Simulation summary

When K$_3$Au$_3$PbPo (R3m, rhombohedral) is calculated with r2SCAN+rVV10, the shear modulus is 11 GPa and the Young's modulus is 29 GPa.
We ran DFT-r2SCAN on PaFe (Cmcm, orthorhombic) and found that its shear modulus is 26 GPa and its Young's modulus is 74 GPa.